{"compound": "amorphous germanium zirconium hafnium oxide (Ge0.4Zr0.4Hf0.2O2)", "method": "r2SCAN+rVV10", "remark": "a learned potential made the glass", "minimum thermal conductivity at 300 K (Cahill-Pohl model) [W/mK]": 0.96, "Cahill–Pohl κ_min in the high-temperature limit [W/mK]": 1.1, "longitudinal acoustic (LA) sound velocity v_LA [km/s]": 5.15, "v_T [km/s]": 2.76}